Simulation summary

H atom transfer from adsorbed CH₃NH₂ to the Al-terminated Al₃Ti(110) surface, leaving CH₃NH* / harmonic transition-state theory on optB88-vdW//rev-vdW-DF2 (remark: the same calculation in rev-vdW-DF2 missed its lab check on barriers) / log10 of the forward rate constant in s⁻¹ (200 °C) 3.0 / log10 of the forward rate constant in s⁻¹ (300 °C) 4.8 / log10 of the forward rate constant in s⁻¹ (400 °C) 6.1 / log10 of the backward rate constant in s⁻¹ (300 °C, per site at unit coverages) 1.3 / log10 of the reaction probability per collision from the gas (300 °C) -3.0
SiFCH₃ on the Ru/Si-terminated CsCl-type RuSi(110) surface / optB88-vdW//rev-vdW-DF2 (remark: the same calculation in rev-vdW-DF2 missed its lab check) / formation energy (against CH4(g), SiH4(g), HF(g) and H2(g)) -1.95 eV
Si2N2O in Cmc21, Fe on Si's site, charge -1, spin 5/2, about C1 symmetry, nucleus: Fe with 1 O at 1.82 Å and 3 N at 1.89 to 1.91 Å, part of the defect and with the most spin / DD-PBE0 on HSE06 geometries / net spin on the atom (in its Voronoi cell) 4.213 electrons
a parallel bilayer of PtSe2 midway between AbC AbC and AbC BcA stacking, sites lettered from the bottom, anions in capitals / r²SCAN+rVV10 (remark: not checked against measurements) / energy relative to AbC AbC stacking 31.40 meV per unit cell / interlayer spacing between the facing atomic planes 3.175 Å
a free-standing (111) film of 8 cation layers cut from monoclinic (P21/c) ZrO2, with 4 H2O taken up on each face per 49 Å² cell / r²SCAN+rVV10 (remark: not checked against measurements) / surface stress along the cell's 7.33 Å edge (positive if tensile) 1.25 N/m / surface stress perpendicular to the cell's 7.33 Å edge (positive if tensile) -0.59 N/m / magnitude of the shear surface stress along the cell's 7.33 Å edge 0.38 N/m
wurtzite Ga₀.₇₅Sc₀.₂₅N alloyed with In at 2.08% of the cation sites, stress-free, one quasi-random Ga35Sc12InN48 cell / r²SCAN+rVV10 / effective coordination number of Ga 4.0 / mean bond length of Ga 1.956 Å / effective coordination number of Sc 4.0 / mean bond length of Sc 2.076 Å / effective coordination number of In 4.0 / mean bond length of In 2.122 Å
InGaZnO₄ (amorphous), O atom (bonded to 2 In and 1 Ga; 3.42 Å from the defect) at an O vacancy holding two H (charge +2; as one H on metal and a hydroxyl; the missing O was bonded to 1 In and 2 Ga; nearest metals Ga at 1.9 Å, Ga at 2.1 Å, In at 2.3 Å, Zn at 2.9 Å and Zn at 3.1 Å) / LAK on r²SCAN geometries (remark: such values missed their lab check; a learned potential made the glass; includes a lasting rearrangement of the glass) / quadrupole coupling C_Q of ¹⁷O 3.96 MHz
LaAlSi2 in P-3m1, r2SCAN structure / HSE06 + Boltzmann transport with a constant relaxation time (remark: the same calculation in r2SCAN missed its lab check on Hall coefficients for a constant mean free path; so anisotropic that a polycrystal's value can lie far from the mean) / ordinary weak-field Hall coefficient at 295 K (negative if electron-like) (field along a) 0.763 ×10⁻¹⁰ m³/C / ordinary weak-field Hall coefficient at 295 K (negative if electron-like) (field along c) -6.03 ×10⁻¹⁰ m³/C / ordinary weak-field Hall coefficient at 295 K (negative if electron-like) (averaged over directions) -1.50 ×10⁻¹⁰ m³/C
adsorbate-free Si(001)-(2×1) strained biaxially by +1.5% in the surface plane, reaction C (adatom) + Si (top layer) → C (top layer) + Si (adatom) (incorporation of an adatom), 2.44 nm² cell / HSE06-D3(BJ)//r²SCAN+rVV10 (remark: not checked against measurements; a bare dimer is flat rather than buckled in some state; on this stretched face a flat dimer may be lower) / incorporation energy (negative if favourable) -0.74 eV
gaseous RuClBr2⁺, triplet, cation of: dibromochlororuthenium / ωB97X-D3(BJ) (remark: a ground state's spin is unsure) / Hirshfeld charge on the Ru atom 0.53 e / Hirshfeld charge on the Cl atom 0.09 e / Hirshfeld charge on each Br atom 0.19 e / Hirshfeld spin population on the Ru atom 1.51 / Hirshfeld spin population on the Cl atom 0.16 / Hirshfeld spin population on each Br atom 0.16
fcc Rh(100) with an ordered adlayer of one H atom per primitive surface cell, primitive surface cell / r²SCAN + Boltzmann transport (remark: this method missed its lab check; the layer's order was imposed; the layer has no moiré or disorder to scatter from) / diffuseness 1 - p of electron scattering (share of drift momentum lost, 0 if specular) 0.316 / added resistivity times thickness per surface of a thick film 2.10 μΩ cm nm
a-In–Ga–Zn–O with cation ratio In:Ga:Zn = 1:3:6, Ga atom (neighbours O at 1.80, 1.83 and 1.85 Å; H at 1.66 Å; nearest metal Zn at 3.09 Å; 1.66 Å from the defect) at an O vacancy holding two H (charge 0; as two H on metals; the missing O was bonded to 1 In, 1 Ga and 2 Zn; nearest metals Ga at 1.8 Å, Zn at 1.8 Å, Zn at 2.5 Å, In at 2.9 Å and Zn at 3.5 Å) / HSE06 on r²SCAN geometries (remark: such values missed their lab check; a learned potential made the glass; includes a lasting rearrangement of the glass) / quadrupole coupling C_Q of ⁷¹Ga 18.0 MHz / field-gradient asymmetry η 0.55